{"formula": "HfTiN", "sg": "Pmn21", "case": "+3.6% uniaxial strain along [010]", "xc": "DFT (PBE)", "longest distance from Hf to its first shell of neighbours [Å]": 2.269, "mean transverse strain [%]": -1.318}
{"formula": "monoclinic ordered SrHf0.5Zr0.5N2", "sg": "C2/m, No. 12", "case": "uniaxial strain ∥ [100]: +4.5%", "xc": "DFT (PBEsol)", "longest distance from Hf to its first shell of neighbours [Å]": 2.258, "mean transverse strain [%]": -0.728}
{"formula": "orthorhombic ordered Ba0.5Sr0.5Hf0.5Zr0.5O3", "sg": "Pmmm, No. 47", "xc": "DFT (PBEsol)", "longest distance from Hf to its first shell of neighbours [Å]": 2.071}
{"formula": "HfZrO4", "sg": "Pc", "case": "+2.4% uniaxial strain along [010]", "xc": "DFT (PBEsol)", "longest distance from Hf to its first shell of neighbours [Å]": 2.266, "mean transverse strain [%]": -0.606}
{"formula": "ZrSnHf2Si4O16", "sg": "Immm", "case": "-3.6% biaxial strain in the (001) plane", "xc": "DFT (PBE)", "longest distance from Hf to its first shell of neighbours [Å]": 2.047, "strain normal to the (001) plane [%]": 2.826}
{"formula": "orthorhombic Hf2CSi", "sg": "Pmmn, No. 59", "case": "at 6 gigapascals", "xc": "r2SCAN meta-GGA", "longest distance from Hf to its first shell of neighbours [Å]": 2.254, "change in volume [%]": -3.526}
{"formula": "monoclinic ordered Hf0.75Zr0.25N", "sg": "C2/m, No. 12", "case": "uniaxial strain ∥ [001]: -2%", "xc": "DFT (PBEsol)", "longest distance from Hf to its first shell of neighbours [Å]": 2.251, "mean transverse strain [%]": 0.576}
{"formula": "HfZr", "sg": "Cmmm", "case": "at 1.5 GPa", "xc": "DFT (PBE)", "longest distance from Hf to its first shell of neighbours [Å]": 3.189, "change in volume [%]": -1.520}
{"formula": "Pb2HfGeN4", "sg": "Cm", "case": "+1% uniaxial strain along [100]", "xc": "DFT (PBE)", "longest distance from Hf to its first shell of neighbours [Å]": 2.076, "mean transverse strain [%]": -0.235}
{"formula": "monoclinic ordered Hf0.5Zr0.5S2", "sg": "C2/m, No. 12", "case": "ε_biax = -1% in the (100) plane", "xc": "PBE+D3(BJ)", "longest distance from Hf to its first shell of neighbours [Å]": 2.531, "strain normal to the (100) plane [%]": 0.377}
{"formula": "monoclinic ordered Hf0.5Ti0.5NbN2", "sg": "P2/m, No. 10", "case": "ε_biax = +1.5% in the (001) plane", "xc": "r2SCAN meta-GGA", "longest distance from Hf to its first shell of neighbours [Å]": 2.201, "strain normal to the (001) plane [%]": -1.461}
{"formula": "orthorhombic rubidium scandium hafnium oxide (RbScHf2O6)", "sg": "Amm2, No. 38", "xc": "r2SCAN meta-GGA", "longest distance from Hf to its first shell of neighbours [Å]": 2.173}
{"formula": "HfSiO4", "sg": "Cmmm", "xc": "DFT (PBE)", "longest distance from Hf to its first shell of neighbours [Å]": 2.116}
{"formula": "orthorhombic hafnium zirconium vanadium nitride (HfZr2VN4)", "sg": "Pmm2, No. 25", "case": "uniaxial strain ∥ [010]: -1.2%", "xc": "DFT (PBE)", "longest distance from Hf to its first shell of neighbours [Å]": 2.255, "mean transverse strain [%]": 0.204}
{"formula": "monoclinic ordered Hf0.5Zr0.5TaTe4", "sg": "P2/m, No. 10", "case": "uniaxial strain ∥ [010]: +1.2%", "xc": "r2SCAN+D3(BJ)", "longest distance from Hf to its first shell of neighbours [Å]": 2.860, "mean transverse strain [%]": -0.266}
{"formula": "orthorhombic ordered Hf0.25Ti0.75Si", "sg": "Pmmm, No. 47", "xc": "DFT (PBEsol)", "longest distance from Hf to its first shell of neighbours [Å]": 2.886}
{"formula": "orthorhombic ordered Hf1.5Zr0.5N", "sg": "Amm2, No. 38", "case": "uniaxial strain ∥ [001]: -2.4%", "xc": "DFT (PBEsol)", "longest distance from Hf to its first shell of neighbours [Å]": 2.241, "mean transverse strain [%]": 0.553}
{"formula": "monoclinic ordered Hf0.25Ti0.75O2", "sg": "P2/m, No. 10", "case": "ε_biax = -1% in the (001) plane", "xc": "DFT (PBEsol)", "longest distance from Hf to its first shell of neighbours [Å]": 2.083, "strain normal to the (001) plane [%]": 1.257}
{"formula": "orthorhombic ordered Zr0.75Hf0.25O2", "sg": "Pmm2, No. 25", "xc": "DFT (PBEsol)", "longest distance from Hf to its first shell of neighbours [Å]": 2.062}
{"formula": "monoclinic ordered Hf0.5Zr0.5TiN", "sg": "P21, No. 4", "case": "ε_biax = -2.4% in the (010) plane", "xc": "DFT (PBE)", "longest distance from Hf to its first shell of neighbours [Å]": 2.238, "strain normal to the (010) plane [%]": 3.224}
{"formula": "Sc2Hf5ZrN2", "sg": "Amm2", "case": "-2.25% biaxial strain in the (100) plane", "xc": "DFT (PBEsol)", "longest distance from Hf to its first shell of neighbours [Å]": 2.392, "strain normal to the (100) plane [%]": 1.641}
{"formula": "orthorhombic hafnium aluminum titanium carbide (Hf2AlTiC4)", "sg": "Pmmm, No. 47", "case": "uniaxial strain ∥ [100]: +0.5%", "xc": "DFT-LDA", "longest distance from Hf to its first shell of neighbours [Å]": 2.248, "mean transverse strain [%]": -0.122}
{"formula": "orthorhombic hafnium tin oxide (HfSn3O8)", "sg": "C222, No. 21", "case": "ε_biax = -0.75% in the (001) plane", "xc": "r2SCAN meta-GGA", "longest distance from Hf to its first shell of neighbours [Å]": 2.104, "strain normal to the (001) plane [%]": 0.889}
{"formula": "orthorhombic ordered Hf0.5Ti0.5Si2", "sg": "Amm2, No. 38", "case": "ε_biax = -1.2% in the (010) plane", "xc": "DFT (PBE)", "longest distance from Hf to its first shell of neighbours [Å]": 2.995, "strain normal to the (010) plane [%]": 0.853}